DFT results

r²SCAN predicts that MnGaSe3 (Pnma, No. 62) has a site moments (Mn) of 3.97 μB.